formula & case & functional & remark & result \\
\hline
surface reaction CH₂CHCCH_ads → CHCHCCH_ads + H_ads on single-crystal Ru(101̄5) & - & harmonic transition-state theory on r2SCAN+rVV10//rev-vdW-DF2 & the same calculation in rev-vdW-DF2 missed its lab check on barriers & log10 of the forward rate constant in s⁻¹ at 200 °C 9.0; log10 of the forward rate constant in s⁻¹ at 300 °C 9.7; log10 of the forward rate constant in s⁻¹ at 400 °C 10.2; log10 of the reverse rate constant in s⁻¹ at 300 °C, per site at unit coverages 6.0; log10 of the fraction of gas-phase collisions with the surface that lead to reaction at 300 °C 0.0 \\
MoO₂Cl₂(a) → MoO₂Cl(a) + Cl(a) on the Mo(110) surface with a preadsorbed silicon density of 10.7 atoms/nm² & 1.12 nm² cell & harmonic transition-state theory on r2SCAN+rVV10//rev-vdW-DF2 & the same calculation in rev-vdW-DF2 missed its lab check on clean surfaces' barriers; an adsorbed state may be short-lived; may be too fast, as any rise to the separated fragments isn't counted & log10 of the forward rate constant in s⁻¹ at 200 °C 9.3; log10 of the forward rate constant in s⁻¹ at 300 °C 9.9; log10 of the forward rate constant in s⁻¹ at 400 °C 10.3 \\
Ni(cyclo[CCHCHCHCH])(CH₂CHCH₂)* → Ni(CH₂CHCH₂)* + cyclo[CCHCHCHCH]* on Si-terminated NiSi₂(111) & - & harmonic transition-state theory on rev-vdW-DF2 & this method missed its lab check on barriers; the barrier may be far too high, as the path may not begin at the reactant's lowest pose & log10 of the forward rate constant in s⁻¹ at 200 °C 8.6; log10 of the forward rate constant in s⁻¹ at 300 °C 9.6; log10 of the forward rate constant in s⁻¹ at 400 °C 10.3; log10 of the reverse rate constant in s⁻¹ at 300 °C, per site at unit coverages 4.0 \\
the reaction CCHCHCHCHC* → CHCHCHC* + CHC* on Si-terminated Mo3Si(110) & - & harmonic transition-state theory on r2SCAN+rVV10//rev-vdW-DF2 & the same calculation in rev-vdW-DF2 missed its lab check on barriers & log10 of the forward rate constant in s⁻¹ at 200 °C -1.4; log10 of the forward rate constant in s⁻¹ at 300 °C 1.4; log10 of the forward rate constant in s⁻¹ at 400 °C 3.3; log10 of the reverse rate constant in s⁻¹ at 300 °C, per site at unit coverages 2.4 \\
B2(a) → 2 B(a), NiSi(111), Ni/Si termination & - & harmonic transition-state theory on RPBE//rev-vdW-DF2 & the saddle has no imaginary mode on a rigid slab; the barrier may be too low, as DFT didn't follow the whole path & log10 of the forward rate constant in s⁻¹ at 200 °C 7.9; log10 of the forward rate constant in s⁻¹ at 300 °C 8.7; log10 of the forward rate constant in s⁻¹ at 400 °C 9.3; log10 of the reverse rate constant in s⁻¹ at 300 °C, per site at unit coverages 2.6 \\
Br atom transfer from adsorbed SiH₂Br₂ to the Si-terminated NbSi₂(101̄2) surface, leaving SiH₂Br* & - & harmonic transition-state theory on RPBE//rev-vdW-DF2 & it probably has a faster way to split & log10 of the forward rate constant in s⁻¹ at 200 °C 11.2; log10 of the forward rate constant in s⁻¹ at 300 °C 11.5; log10 of the forward rate constant in s⁻¹ at 400 °C 11.6; log10 of the reverse rate constant in s⁻¹ at 300 °C, per site at unit coverages 5.2; log10 of the fraction of gas-phase collisions with the surface that lead to reaction at 300 °C -4.9 \\
reaction Ni(EtCp)2* → Ni(cyclo[C(CHCH3)CHCHCHCH])(EtCp)* + H* on Al/Ni-terminated NiAl(110) precovered with 12.2 Al per nm² & 1.64 nm² cell & harmonic transition-state theory on RPBE//rev-vdW-DF2 & may be too fast, as any rise to the separated fragments isn't counted & log10 of the forward rate constant in s⁻¹ at 200 °C 1.0; log10 of the forward rate constant in s⁻¹ at 300 °C 3.1; log10 of the forward rate constant in s⁻¹ at 400 °C 4.6; log10 of the fraction of gas-phase collisions with the surface that lead to reaction at 300 °C -16.4 \\
scission of CHOH* into COH* and H* on γ-TiAl(110) terminated by Al & - & harmonic transition-state theory on optB88-vdW//rev-vdW-DF2 & the same calculation in rev-vdW-DF2 missed its lab check on barriers & log10 of the forward rate constant in s⁻¹ at 200 °C 10.7; log10 of the forward rate constant in s⁻¹ at 300 °C 11.2; log10 of the forward rate constant in s⁻¹ at 400 °C 11.5; log10 of the reverse rate constant in s⁻¹ at 300 °C, per site at unit coverages 5.3 \\
decomposition of chemisorbed or physisorbed Ti(NH)Cl to surface-bound TiNCl and H on N/Ti-terminated TiN(100) & - & harmonic transition-state theory on RPBE//rev-vdW-DF2 & the barrier may be too low, as DFT didn't follow the whole path & log10 of the forward rate constant in s⁻¹ at 200 °C 3.1; log10 of the forward rate constant in s⁻¹ at 300 °C 4.8; log10 of the forward rate constant in s⁻¹ at 400 °C 5.9; log10 of the reverse rate constant in s⁻¹ at 300 °C, per site at unit coverages 11.6 \\
reaction Rh(EtCp)(CO)2* + O* → Rh(CO)2* + cyclo[C(CH2CH3)(O)CHCHCHCH]* on Rh(111) & - & harmonic transition-state theory on rev-vdW-DF2 & this method missed its lab check on barriers; the saddle is only one stage's, and another may be higher; DFT didn't follow the whole path & log10 of the forward rate constant in s⁻¹ at 200 °C, per site at unit coverages -6.5; log10 of the forward rate constant in s⁻¹ at 300 °C, per site at unit coverages -3.4; log10 of the forward rate constant in s⁻¹ at 400 °C, per site at unit coverages -1.1; log10 of the reverse rate constant in s⁻¹ at 300 °C, per site at unit coverages -0.2 \\
the reaction CH2CH* → C2H2* + H* on Sc/Si-terminated ScSi(010) (axes c < a < b) & - & harmonic transition-state theory on r2SCAN+rVV10//rev-vdW-DF2 & the same calculation in rev-vdW-DF2 missed its lab check on barriers & log10 of the forward rate constant in s⁻¹ at 200 °C 0.7; log10 of the forward rate constant in s⁻¹ at 300 °C 2.6; log10 of the forward rate constant in s⁻¹ at 400 °C 4.0 \\
reaction cyclo[CH2CH2CHCHCH]* → CpH* + H* on Si-terminated hexagonal MoSi2(10-11) & - & harmonic transition-state theory on optB88-vdW//rev-vdW-DF2 & the same calculation in rev-vdW-DF2 missed its lab check on barriers & log10 of the forward rate constant in s⁻¹ at 200 °C 4.7; log10 of the forward rate constant in s⁻¹ at 300 °C 6.3; log10 of the forward rate constant in s⁻¹ at 400 °C 7.5; log10 of the reverse rate constant in s⁻¹ at 300 °C, per site at unit coverages 3.6 \\